Calculated properties

Si₅₄N₄₆ glass (ρ = 2.782 g/cm³) by r²SCAN with HSE06's shift (remark: a learned potential made the glass; this method failed a lab check: refractive index) → refractive index n at λ = 633 nm 2.824
Si₆₁C₂₀N₁₉ glass (ρ = 2.588 g/cm³) by r²SCAN with HSE06's shift (remark: a learned potential made the glass; this method failed a lab check: refractive index) → refractive index n at λ = 633 nm 3.250